{"formula": "face-centered tetragonal indium metal", "case": "(100)-oriented surface, 6.7 Å film", "xc": "rev-vdW-DF2", "remark": "doubtful", "density of states N(E) averaged over approximately EF ± 0.2 eV [states/eV per atom]": 0.554}
{"formula": "2H-tungsten(IV) telluride", "case": "2D sheet, 2 layers", "xc": "r²SCAN", "electron affinity χ [eV]": 3.6}
{"formula": "monoclinic Cr₅W₂", "sg": "C2/m, monoclinic", "case": "(110)-oriented surface, 12.0 Å film", "xc": "r²SCAN", "remark": "doubtful", "work function Φ [eV]": 4.5}
{"formula": "TaVP2", "sg": "Imm2", "case": "(100) surface, 4.8 Å film", "xc": "MACE-MPA-0 (machine-learned potential)", "γ_surf [J/m^2]": 2.3}